[r2SCAN+rVV10] C15H17N5S2 (P-1): nearest neighbours (H–N) = 1.04 Å, nearest neighbours (C–H) = 1.08 Å, nearest neighbours (C–N) = 1.31 Å, nearest neighbours (C–C) = 1.38 Å, nearest neighbours (C–S) = 1.67 Å
[r²SCAN] Ti2CuBi3 (P-4m2, No. 115): magnetisation = 0.077 T, spin polarisation at Fermi level = 4 %
[r2SCAN shifted to the HSE06 gap] Pr2SiO4(CN2) (P-1, No. 2): refractive index at 589 nm (at 38° from c) = 1.84, refractive index at 589 nm (at 48° from a) = 1.86, refractive index at 589 nm (at 41° from b) = 2.15
[r²SCAN] LaCuAl (Pnma): absorption of a small sphere in water (400 to 700 nm) = 15 μm²/μm³, absorption of a small sphere in water (700 to 1350 nm) = 4.9 μm²/μm³
[r2SCAN shifted to the HSE06 gap] TiAuIn (F-43m): refractive index at long wavelengths = 4.85, electronic permittivity = 23.5, refractive index at 589 nm = 2.92, onset of direct absorption at 1 per μm = 1.17 eV, calculated onset above band gap = 0.45 eV, onset of direct absorption at 10 per μm = 1.38 eV
[r²SCAN] Na2Li2P2S6 (C2/m, No. 12): calculated band gap = 3.04 eV
[r2SCAN+rVV10] C2H8N6NiS2 (P21/c): field gradient Vzz (S) = 19.0 ×10²¹ V/m², field gradient's asymmetry (S) = 0.36, quadrupole coupling size (S) = 31.9 MHz, highest NQR line (S) = 16.3 MHz
[r2SCAN+rVV10] K2ReCl5F (I4mm, No. 107): nearest neighbours (Re–F) = 1.95 Å, nearest neighbours (Re–Cl) = 2.34 Å, nearest neighbours (K–Cl) = 3.37 Å